DFT results

Formula & Method & Log10 of the contact resistivity in Ω cm² \\
\hline
In for Si in plane 4 (site 2, with 4 Si as neighbours) at a contact of amorphous Ti0.50Si0.50 on Si, sample 3 & a tunnelling model on HSE06 + SOC & -8.93 \\
wide sample 3 of the Si/amorphous Ti0.50Si0.50 interface with S in place of Si at site 7 of layer 1 (surrounded by 5 Ti and 2 Si) & a tunnelling model on HSE06 + SOC & -9.25 \\
As for Si in plane 2 (site 1, with 4 Si as neighbours) at a contact of amorphous Ti0.33Si0.67 on Si, sample 1 & a tunnelling model on r2SCAN (our DFT code, unrelaxed) & -9.35 \\
Ga-on-Si substitution with 6 Ti and 3 Si neighbours in the film of the a-Ti0.50Si0.50-on-Si contact (site 5, sample 2) & a tunnelling model on r2SCAN (VASP, relaxed) & -8.55 \\
Sb in place of Ge in the film of an a-Ti0.50(Si,Ge)0.50-on-Si0.5Ge0.5 contact (site 20 of wide sample 6, coordination 7 Ti + 1 Ge + 1 Si) & a tunnelling model on r2SCAN (VASP, relaxed, spin orbit: False) & -8.84 \\